interstitial C at the asymmetric 61.9° grain boundary (1 -5 5)/(-7 -1 1) (Σ17) in bcc Mo, site ranked 3 of 64 from the most stable by a learned potential, 0.71 solute atoms per nm² by RPBE (remark: not checked against measurements) → energy change on moving the solute from its most stable site in bulk Mo to this site (negative if bound) -1.61 eV